CdAlSbTe (R3m) was studied in r2SCAN+rVV10, where its volume equals 31.7 Å³ per atom.
an Ag2 Al7 Ca3(10-11) slab (No. 166) was studied in RPBE (remark: on (10−11), next to Al and Ca, at a higher saddle than the lowest, with the bond at 2.00 Å), where its transition-state energy for splitting N2 in RPBE equals 0.742 eV.
Within r²SCAN, wurtzite-stannite copper magnesium tin sulfide is found to have a density of 4.01 g/cm³, an energy above competing phases of 22 meV/atom and a cohesive energy of 3.80 eV/atom.
Within r2SCAN+rVV10, the (20-1) surface of Y3Pd4Ga7 (C2/m) is found to have a work function of 4.22 eV.
Within GGA-PBEsol, perovskite-type DyRh3B is found to have a shear modulus of 97 GPa and a Young's modulus of 251 GPa.
Within r²SCAN, an As2 Cl3 Cs10 I1 S8(010) slab (No. 8) is found to have a surface energy of 0.35 J/m².
Interstitial Cl in TaV3C (Pnma) was studied in r²SCAN (remark: with one C atom pushed out of its site, with the framework broken), where its binding energy of one added Cl atom equals -1.66 eV.
A neutral Te monovacancy in As1 Cu1 Ga2 Te2 (No. 119) (Te-rich conditions) was studied in r²SCAN, where its defect formation energy equals 2.61 eV.
a Nb2 W3(118) slab (No. 139) was studied in r²SCAN, where its surface energy equals 3.30 J/m².
Within r²SCAN, an interstitial F atom in C3 Hf2 Mo1 (No. 164) is found to have a volume that one added F atom takes up of 15.8 Å³ and a change of the cell's net moment with one F atom added of 0.00 μB.
Ag2 Ga1 Te3 (No. 9) was studied in r²SCAN, where its energy of the cheapest swap of two unlike atoms equals 0.21 eV.
Within r²SCAN, an Al4 Rh2 Sc5(120) slab (No. 55) is found to have a surface energy of 1.65 J/m².